Simulation summary

TiTaC2 [R-3m], N substituting for C, 1 in 14 by DFT-PBE -> electronic DOS in a window of about ±0.4 eV centered on the Fermi energy 0.309 states/eV per atom
TaW2MoN4 [Amm2], C substituting for N (next to 2 Ta and 4 W), 25% C by DFT-r2SCAN -> electronic DOS in a window of about ±0.4 eV centered on the Fermi energy 0.354 states/eV per atom
orthorhombic NbTi3Si4 [Pmmm, No. 47] by DFT (LDA) -> electronic DOS in a window of about ±0.4 eV centered on the Fermi energy 0.586 states/eV per atom
Pd7Ga3 [C2/m], In substituting for Pd (site 4 of 4), 7.14% In by DFT-r2SCAN -> electronic DOS in a window of about ±0.4 eV centered on the Fermi energy 0.309 states/eV per atom
A15 V3Al by optB86b-vdW -> electronic DOS in a window of about ±0.4 eV centered on the Fermi energy 1.497 states/eV per atom, DOS spin polarization near EF -4.61 %, maximum atom-resolved spin moment 0.182 Bohr magnetons
monoclinic Al [C2/m, No. 12] by DFT-r2SCAN -> electronic DOS in a window of about ±0.4 eV centered on the Fermi energy 0.375 states/eV per atom
tetragonal LaFeSi [P4/nmm, No. 129] by DFT (LDA) -> electronic DOS in a window of about ±0.4 eV centered on the Fermi energy 0.908 states/eV per atom
hexagonal TaMo3S8 [P-6m2, No. 187] by optB86b-vdW (remark: doubtful) -> electronic DOS in a window of about ±0.4 eV centered on the Fermi energy 0.175 states/eV per atom
tetragonal MgRuSn4 [I4/mcm, No. 140], point defect Cd_{Mg}, 1 in 4 by rVV10 (remark: doubtful) -> electronic DOS in a window of about ±0.4 eV centered on the Fermi energy 0.256 states/eV per atom
tetragonal RhNiAl2 [P4/mmm, No. 123] by DFT-PBEsol -> electronic DOS in a window of about ±0.4 eV centered on the Fermi energy 0.413 states/eV per atom
trigonal SnSi7 [P3m1, No. 156], point defect V_{Sn}⁰, 32-atom cell by GFN1-xTB (tight binding) -> electronic DOS in a window of about ±0.4 eV centered on the Fermi energy 0.333 states/eV per atom
orthorhombic Mg3Hf3Tl2 [Amm2, No. 38], point defect Mg_{Tl}⁰ (site 1 of 2), 32-atom cell by DFT (LDA) -> electronic DOS in a window of about ±0.4 eV centered on the Fermi energy 0.649 states/eV per atom
rhombohedral PbCdTe2 [R-3m, No. 166], point defect V_{Cd}⁰, 28-atom cell by DFT-r2SCAN (remark: doubtful) -> electronic DOS in a window of about ±0.4 eV centered on the Fermi energy 0.292 states/eV per atom
hexagonal Ni2Al5 [P63/mmc, No. 194], point defect N_{i}⁰, 28-atom cell by DFT-r2SCAN -> electronic DOS in a window of about ±0.4 eV centered on the Fermi energy 0.316 states/eV per atom
trigonal PtSSe [P3m1, No. 156], point defect P_{Se} (site 3 of 4), 1 in 12 by rev-vdW-DF2 (remark: doubtful: the average over energy may be far from the value at the Fermi level itself, and can even change the other way) -> electronic DOS in a window of about ±0.4 eV centered on the Fermi energy 0.213 states/eV per atom
tetragonal Ba3TaTi2O9 [P4/mmm, No. 123], point defect Ti_{i}⁰, 30-atom cell by DFT-PBEsol -> electronic DOS in a window of about ±0.4 eV centered on the Fermi energy 0.349 states/eV per atom
cubic Co [Fm-3m, No. 225], point defect C_{i}⁰, 27-atom cell by revPBE -> electronic DOS in a window of about ±0.4 eV centered on the Fermi energy 1.096 states/eV per atom, DOS spin polarization near EF -55.67 %, net μ_spin per cell 39.53 Bohr magnetons, maximum atom-resolved spin moment 1.707 Bohr magnetons
In2Al2PSb3 [R3m] by optB88-vdW -> electronic DOS in a window of about ±0.4 eV centered on the Fermi energy 0.061 states/eV per atom
tetragonal Fe3Co2Ni [P4/mmm, No. 123], point defect Pt_{Fe} (next to 4 Co, 6 Fe and 4 Ni), 16.7% Pt by DFT (LDA) -> electronic DOS in a window of about ±0.4 eV centered on the Fermi energy 0.979 states/eV per atom, DOS spin polarization near EF -53.86 %, net μ_spin per cell 21.71 Bohr magnetons, maximum atom-resolved spin moment 2.843 Bohr magnetons
TaW2ZrSe6S2 [Pm] by PBE+D3(BJ) -> electronic DOS in a window of about ±0.4 eV centered on the Fermi energy 0.523 states/eV per atom, excess enthalpy over a mechanical mixture of Pmm2 TaW2ZrS8 and Pmm2 TaW2ZrSe8 9.132 meV per atom
rhombohedral ZrTiN2 [R-3m, No. 166] by DFT-PBE -> electronic DOS in a window of about ±0.4 eV centered on the Fermi energy 0.378 states/eV per atom
full-Heusler TiFe2Sn by rSCAN -> electronic DOS in a window of about ±0.4 eV centered on the Fermi energy 0.284 states/eV per atom
hexagonal CoCu [P-6m2, No. 187] by SCAN -> electronic DOS in a window of about ±0.4 eV centered on the Fermi energy 0.539 states/eV per atom, DOS spin polarization near EF -49.46 %, maximum atom-resolved spin moment 1.816 Bohr magnetons
monoclinic Hf5C2N3 [C2/m, No. 12], point defect Se_{N} (site 2 of 2), 1 in 9 by DFT-PBE -> electronic DOS in a window of about ±0.4 eV centered on the Fermi energy 0.243 states/eV per atom